Simulation summary

- Ni₂Pt in Immm, No. 71, (100) facet, 5.3 Å slab: vdW-DF-C09 surface energy γ 3.0 J/m^2
- In2AlAs2Sb in P3m1, (11-20) surface, 8.6 Å film: DFT-r2SCAN VBM depth below vacuum 5.1 eV
- ZnAs2 in I4122: DFT-PBEsol highest zone-center phonon frequency of the computed cell 257.7 cm-1
- Zr₈S₁₂Te₃Se, 2D sheet: DFT-HSE06 E_vac − E_CBM 5.0 eV